{"compound": "fluorinated monoclinic ZrO2(001) at 7.5 bridging F per square nanometre, following adsorption of 5.6 HF per square nanometre", "system": "1.07 nm² supercell", "method": "r2SCAN+rVV10", "remark": "a rebuilt layer, which a real surface needn't reach; from a provisional projection", "mean ICOHP per F–Zr bond, added F with 1 Zr neighbours [eV]": -5.62, "mean F-Zr bond order (ICOBI) for added F bonded to 1 Zr": 0.68}